Computed values

* CaMnRhP2 in I-4m2, [100] axis strained uniaxially by +1%: mBEEF density of states within about 0.2 eV of the Fermi level 0.353 states/eV per atom, energy relative to the unstrained cell 0.904 meV/atom, uniaxial stress, positive in tension 2.423 GPa